DFT results

V6Ga2C (No. 139), (101) slab, 8.8 Å thin film by SG4 (remark: doubtful: it includes the strain energy of another functional's geometry) => specific surface energy 2.56 J/m²
Ti3CoSi2 (No. 58), (001) slab, 11.2 Å thin film by r2SCAN => specific surface energy 2.54 J/m²
L10 VPt, (110) slab, 5.7 Å thin film by MACE-MPA-0 (machine-learned potential) => specific surface energy 2.45 J/m²
Mg2C (dimagnesium carbide) (No. 225), (111) slab, 18.8 Å thin film by WC (remark: doubtful: it includes the strain energy of another functional's geometry) => specific surface energy 0.94 J/m²
Ca3N2 (C2/m), (100) surface, 12.1 Å film by PBEsol+D3(BJ) (remark: doubtful: it includes the strain energy of another functional's geometry) => specific surface energy 1.44 J/m²
Ag2Al (No. 15), (001) slab, 9.2 Å thin film by PET-OMAD-S (machine-learned potential) => specific surface energy 0.93 J/m²
Mn2Fe3Pd (No. 12), (010) slab, 3.5 Å thin film by HSE06 (remark: doubtful: it includes the strain energy of another functional's geometry) => specific surface energy 0.77 J/m²
ScRu3Sn2 (No. 164), (10-10) slab, 3.9 Å thin film by r2SCAN => specific surface energy 1.99 J/m²
ThNF (thorium nitride fluoride) (No. 166), (10-10) slab, 4.6 Å thin film by r2SCAN => specific surface energy 1.59 J/m²
Ti2Fe (No. 139), (110) slab, 8.3 Å thin film by PBEsol => specific surface energy 2.11 J/m²
Ti2Ag (No. 139), (101) slab, 8.4 Å thin film by r2SCAN => specific surface energy 2.04 J/m²
GeO2 (C2/m), (001) surface, 6.0 Å film by PBEsol => specific surface energy 0.60 J/m²
CdHgS2 (Pna21), (100) surface, 7.2 Å film by HSE06 => specific surface energy 0.25 J/m²
Ti3FeN (No. 63), (110) slab, 5.7 Å thin film by r2SCAN+rVV10 => specific surface energy 2.62 J/m²
VRuRhZn (No. 216), (110) slab, 4.2 Å thin film by PBEsol => specific surface energy 2.33 J/m²
TiHf2NbC4 (No. 160), (11-20) slab, 6.4 Å thin film by HSE06 (remark: doubtful: it includes the strain energy of another functional's geometry) => specific surface energy 3.63 J/m²
Co2Ni3Al2 (No. 12), (100) slab, 11.2 Å thin film by MEAM (force field) => specific surface energy 2.07 J/m²
Zr2PdAl3 (P63/mmc), (10-10) surface, 4.6 Å film by r2SCAN => specific surface energy 1.81 J/m²
MgScHfFe (P4mm), (110) surface, 4.3 Å film by r2SCAN+rVV10 => specific surface energy 1.55 J/m²
Rh3Pd (No. 139), (100) slab, 7.6 Å thin film by PBEsol => specific surface energy 2.55 J/m²
TaVN (No. 156), (11-20) slab, 4.5 Å thin film by r2SCAN+SOC (remark: doubtful: it includes the strain energy of another functional's geometry) => specific surface energy 2.91 J/m²
D019 MoIr3, (0001) slab, 4.4 Å thin film by optB88-vdW (remark: doubtful: it includes the strain energy of another functional's geometry) => specific surface energy 2.92 J/m²
Pt4In (No. 87), (100) slab, 6.3 Å thin film by PET-OMAD-S (machine-learned potential) => specific surface energy 1.64 J/m²
Ag2HgGeSSe3 (No. 8), (010) slab, 8.3 Å thin film by MS-B86bl (remark: doubtful: it includes the strain energy of another functional's geometry) => specific surface energy 0.11 J/m²
ordered Ga0.5Al0.5As0.5Sb0.5 (No. 25), (100) slab, 18.8 Å thin film by MACE-MPA-0 (machine-learned potential) => specific surface energy 0.51 J/m²
ZnSe (zinc(II) selenide) (No. 59), (010) slab, 18.4 Å thin film by mBEEF (remark: doubtful: it includes the strain energy of another functional's geometry) => specific surface energy 0.21 J/m²; vs experiment: ZnSe (F-43m): surface energy 0.6 J/m² ((110) face, fracture energy, fracture experiments)
SrAuAg2 (No. 160), (11-20) slab, 4.7 Å thin film by r2SCAN => specific surface energy 0.77 J/m²
Pd2AuZn6 (No. 189), (10-10) slab, 6.4 Å thin film by r2SCAN => specific surface energy 1.25 J/m²
La3Ni2Ge2 (No. 71), (010) slab, 8.6 Å thin film by LDA (remark: doubtful: it includes the strain energy of another functional's geometry) => specific surface energy 1.23 J/m²
Ti4CO (No. 109), (110) slab, 9.9 Å thin film by SOGGA (remark: doubtful: it includes the strain energy of another functional's geometry) => specific surface energy 3.06 J/m²
CdCo2F6 (No. 162), (10-10) slab, 13.4 Å thin film by HSEsol (remark: doubtful: it includes the strain energy of another functional's geometry) => specific surface energy 0.79 J/m²
Au2Ag6Sb (No. 71), (010) slab, 13.0 Å thin film by r2SCAN => specific surface energy 0.92 J/m²